Calculated properties

According to DFT-PBEsol, SrAgTeCl in #129 has an E_form of -1.4 eV/atom.

According to SCAN, FeRh2Al3 in #123 (remark: doubtful: it includes the strain energy of another functional's geometry) has an E_form of -1.0 eV/atom.

According to DFT-r2SCAN, Fe4PdAl5 in #123 (remark: doubtful: it includes the strain energy of another functional's geometry) has an E_form of -0.3 eV/atom.

According to DFT-r2SCAN, KInBiH in #156 has an E_form of -0.3 eV/atom.

According to revTPSS, Cs2LaYO4 in #10 has an E_form of -2.6 eV/atom.

According to DFT (LDA), BrI in #63 (relaxed from Cmc2_1) (remark: doubtful: it includes the strain energy of another functional's geometry) has an E_form of -0.5 eV/atom. In experiments on BrI (orthorhombic, Cmc21), the formation enthalpy is -10 kJ/mol.

According to WC, V2WO8 in #1 (remark: doubtful: it includes the strain energy of another functional's geometry) has an E_form of -2.3 eV/atom.

According to DFT (LDA), Ag6Si in #166 has an E_form of 0.1 eV/atom.

According to WC, Bi3Se3O in P63/m (remark: doubtful: it includes the strain energy of another functional's geometry) has an E_form of -0.5 eV/atom.

At the DFT-r2SCAN level, La2MnAlO6 in #148 shows an E_form of -3.3 eV/atom.

According to MS-B86bl, HgGaC4N4S4 in I-4 (remark: doubtful: it includes the strain energy of another functional's geometry) has an E_form of 0.2 eV/atom.

At the BEEF-vdW level, Ti2CrIr2NiIn2 in #115 shows an E_form of -0.3 eV/atom.